Task: estimate the r²SCAN result for a (001) slab of CeMg2Si2-type BaPd2As2.
Answer: surface energy 0.6 J/m²

Q: What does r²SCAN give for Al1 Os4 Si3 in P4/mmm?
A: The formation energy is -0.4 eV per atom.

Experiment gives NbB2 (AlB2 type, P6/mmm) a superconducting temperature of 0.62 K (also reported non-superconducting).
Q: What does isotropic Eliashberg theory in PBEsol give for niobium diboride (NbB2) in I4_1/amd?
A: The superconducting temperature by isotropic Eliashberg theory is 6.8 K.

Q: What does GGA-PBEsol give for Hf1 N4 Sn1 Zn2 in Pc?
A: The density is 7.54 g/cm³ and the energy above competing phases is 58 meV/atom.